Calculated properties

W2C (P-31m) / Ziman's formula (on r2SCAN's electron-phonon coupling, with PBEsol's spin-orbit correction) / phonon-limited TCR at room temperature (r2SCAN, including any SOC correction): 0.376 % per K
Cu3Nb2O8 (P-1), (010) surface / r²SCAN / γ_surf: 0.89 J/m2